Computed values

compound	system	theory	remark	net Rh growth per cycle (200 °C) [atoms/nm²]	net Rh growth per cycle (300 °C) [atoms/nm²]	net Rh growth per cycle (400 °C) [atoms/nm²]
Rh(acac)3/purge/NH3/purge/H2/purge recipe for thermal ALD of Rh on Rh(111)	doses: 10 Pa for 2 s then 100 Pa for 10 s then 100 Pa for 10 s, with 5 s purges, acac: acetylacetonate	a mean-field microkinetic model on rev-vdW-DF2 (worse than guessing on published processes)	this model missed its lab check; the model has no sink for the precursor's carbon, so any that stays limits growth; self-limited growth	0.59	0.73	0.62